{"formula": "single K adatom on free-standing monolayer h-BN containing a B monovacancy with its 3 edge atoms substituted by O", "case": "at the first-order saddle point of the penetration path", "xc": "r2SCAN+rVV10", "distance from the sheet's mid-plane [Å]": 0.09, "Bader charge of K [e]": 0.76, "Hirshfeld moment of K [μB]": 0.12, "net spin moment [μB]": 1, "shortest K-O distance [Å]": 2.17, "shortest K-B distance [Å]": 2.46}
{"formula": "elemental silicon-I", "case": "substitutional Pd impurity (PdSi), charge +1, spin 1/2, about C3v symmetry, nucleus: Si with 4 Si at 2.35 to 2.36 Å, 5.85 Å from the atom with the most spin, mean of 3 alike", "xc": "HSE06", "net spin on the atom (in its Voronoi cell) [electrons]": 0.012, "net s spin on the atom (in its PAW sphere) [electrons]": 0.001, "net p spin on the atom (in its PAW sphere) [electrons]": 0.005}
{"formula": "silicon nitride wet-etch step in which aqueous HF with HCl breaks the Si-N bond of the model cluster Si(OH)₃-NHSiH₃", "case": "3 more waters included explicitly, 1 mol dm⁻³ etchant with its components already associated, proceeds associatively", "xc": "PBE0-D3(BJ)/SMD//B3LYP-D4", "remark": "this method missed its lab check; the change with temperature is unreliable; ωB97M-V's Si-N barriers are far below those from measured etch rates", "log10 of the Eyring rate per bond in s⁻¹ (80 °C, 1 mol/L of preassociated etchant)": 7.4}
{"formula": "amorphous silicon nitride with 20 at.% incorporated H (SiN:H, simulated as Si₄₄N₆₂H₂₆)", "case": "one NH3 molecule, lowest-energy interstitial site of one cell, centre 2 Å from the nearest pristine host atom, shortest contact with the host N···H 1.86 Å", "xc": "r2SCAN on r2SCAN+rVV10 geometries", "remark": "not checked against measurements; the glass is a bond-switching model; for the intact gas, which may also react with the glass", "solution energy (from the free gas, negative if bound) [eV]": -0.52}